Q: What does PET-OMAD-S (machine-learned potential) give for gamma-Si3N4 (at a pressure of 1.5 GPa)?
A: The ΔH relative to P31c is 55.64 meV/atom.